{"formula": "non-crystalline In-Zn oxide of metal composition In:Zn = 5:1", "case": "O atom (bonded to 4 In; 3.76 Å from the defect) at interstitial H (charge +1; as a hydroxyl; nearest metals Zn at 2.5 Å, In at 2.6 Å, In at 2.7 Å, In at 2.9 Å and In at 3.1 Å)", "xc": "r2SCAN", "remark": "such values missed their lab check; a learned potential made the glass", "¹⁷O QCC (C_Q) [MHz]": -2.18, "asymmetry ηQ of the quadrupole coupling tensor": 0.86}